First-principles data

[HSE06] Ag2ThBa2Se5 (space group C2/m), (010) face, t_film = 8.7 Å: ionization potential (IP) = 5.2 eV
[r2SCAN+D3(BJ)-ATM] In2BaTe4 (space group I422), (100) face, t_film = 16.9 Å: ionization potential (IP) = 5.7 eV
[HSE06] MgZrTiO5 (space group C2/m), (001) surface, 10.2 Å film: ionization potential (IP) = 6.7 eV
[LDA] Mg2Sn2GeO8 (space group C2/m), (100) surface, 10.0 Å film: ionization potential (IP) = 6.5 eV
[LDA] TlSe-type InGaSe2 (space group I4/mcm), (100) surface, 4.0 Å film: ionization potential (IP) = 5.3 eV
[PBEsol] Mg2GeSi2O8 (space group C2/m), (001) face, t_film = 7.6 Å: ionization potential (IP) = 6.9 eV
[r2SCAN] Pb4S2TeSe, sheet (remark: doubtful): ionization potential (IP) = 4.4 eV
[r2SCAN] B4P2AsSb (space group Cm), (010) face, t_film = 6.7 Å: ionization potential (IP) = 5.5 eV
[optB86b-vdW] Li3YAs2, (10-10) film, about 11 Å thick (on the ordered crystal's own axes), with Ag for the outermost Li: ionization potential (IP) = 5.0 eV
[PBEsol] ordered CdS0.75Se0.25 (space group C2/m), (010) face, t_film = 3.9 Å: ionization potential (IP) = 5.4 eV
[HSE06] Sn2ZnBeAs4 (space group I-4), (100) face, t_film = 8.6 Å: ionization potential (IP) = 5.1 eV
[HISS+SOC] Tl4HgS2 (space group P-1), (100) face, t_film = 11.6 Å: ionization potential (IP) = 5.0 eV
[PBEsol+D3(BJ)] LiBeAs (space group P63mc), (11-20) surface, 5.8 Å film: ionization potential (IP) = 4.4 eV
[PBEsol] CrMgRbF6 (space group P312), (11-20) face, t_film = 5.2 Å: ionization potential (IP) = 5.8 eV
[TASK] uranyl difluoride (UO2F2) (space group R-3m), freestanding sheet, 4 monolayers: ionization potential (IP) = 9.2 eV
[TPSS] ordered In0.5Al0.25Ga0.25S0.75Se0.25, freestanding sheet (remark: doubtful): ionization potential (IP) = 6.3 eV